Computed values

At the r2SCAN level, a (10-11)-oriented Mg8Ag6Sn surface (space group R-3, No. 148) (film thickness 12.8 Å) shows an E_vac − EF of 4.02 eV.
At the HSE06 level, a (110)-oriented Sc4PdIn3 surface (space group P4/mmm, No. 123) (film thickness 7.0 Å) shows an E_vac − EF of 3.93 eV.
At the PBEsol level, a (101)-oriented Ir5Pt surface (space group P4/mmm, No. 123) (film thickness 10.6 Å) shows an E_vac − EF of 5.20 eV.
At the PBEsol level, a (110)-oriented Fe2CoPd3 surface (space group P4/mmm, No. 123) (film thickness 11.2 Å) shows an E_vac − EF of 4.74 eV.